Crystal & Case & Theory & Remark & Result \\
\hline
Al(C$_{2}$H$_{5}$)$_{2}$Cl* → Al(C$_{2}$H$_{5}$)Cl* + C$_{2}$H$_{5}$* on Al-terminated Ni$_{2}$Al$_{3}$(10-11) & - & r2SCAN+rVV10//rev-vdW-DF2 & the same calculation in rev-vdW-DF2 missed its lab check & energy barrier for the surface reaction from the adsorbed initial state 0.16 eV; E$_{a}$,app (from the gas-phase reactant) -1.75 eV \\
the reaction SiH3N(CH3)2* → N(CH3)2* + SiH3* on Co/Si-terminated CoSi(100) precovered with 1.3 iPr-amd per nm² & 1.56 nm² cell, iPr-amd: N,N'-diisopropylacetamidinate & rev-vdW-DF2 & this method missed its lab check on clean surfaces' barriers; it may split as it lands; the program warned about an electronic state; only an estimate, as no saddle converged & energy barrier for the surface reaction from the adsorbed initial state 1.13 eV \\